Computed values

crystal, theory, remark, result
Pbam PbZrO₃(001) with a Fm-3m CsF(100) overlayer, r2SCAN+rVV10 with HSE06 band edges, -, barrier height for holes going from CsF to PbZrO₃ -2.96 eV; barrier height for electrons going from PbZrO₃ to CsF 0.855 eV
P-4m2 InGaP₂(001) [zincblende (100)] with a Fm-3m LiF(100) overlayer, r2SCAN+rVV10 with HSE06 band edges, -, barrier height for holes going from LiF to InGaP₂ -5.38 eV; barrier height for electrons going from InGaP₂ to LiF 4.69 eV
R-3m RbHoO₂(10-14) with a Fm-3m CaF₂(111) overlayer, r2SCAN+rVV10 with HSE06 band edges, 4f levels left out, barrier height for holes going from CaF₂ to RbHoO₂ -3.66 eV; barrier height for electrons going from RbHoO₂ to CaF₂ 0.772 eV
"Fm-3m SrO(100) on P42/nmc HfO2(001), fit 2", r2SCAN+rVV10 with HSE06 band edges, -, barrier height for holes going from SrO to HfO₂ 2.65 eV; barrier height for electrons going from HfO₂ to SrO 1.12 eV
P6₃mc CdSe(11-20) with an I4₁/a CaWO₄(001) overlayer, r2SCAN+rVV10 with HSE06 band edges, -, barrier height for holes going from CaWO₄ to CdSe -2.81 eV; barrier height for electrons going from CdSe to CaWO₄ 1.32 eV
"I4/mcm KInTe₂(110) with an I4/mcm TlInTe₂(110) overlayer, fit 2", r2SCAN+rVV10 with HSE06 band edges, -, barrier height for holes going from TlInTe₂ to KInTe₂ 0.589 eV; barrier height for electrons going from KInTe₂ to TlInTe₂ -0.108 eV
"Fm-3m Mg₂Si(110) with a Fm-3m BaF₂(110) overlayer, fit 3", r2SCAN+rVV10 with HSE06 band edges, -, barrier height for holes going from BaF₂ to Mg₂Si -6.69 eV; barrier height for electrons going from Mg₂Si to BaF₂ 1.60 eV
P-3m1 ZrSe₂(0001) with a P-6m2 GaSe(0001) overlayer, r2SCAN+rVV10 with HSE06 band edges, -, barrier height for holes going from GaSe to ZrSe₂ 0.366 eV; barrier height for electrons going from ZrSe₂ to GaSe 1.30 eV